Calculations on Co2PBr in P-6m2 with GGA-PBE yield a wavenumber of the lowest-lying optical phonon at the Brillouin zone centre (negative if imaginary) of 36.98 cm^-1.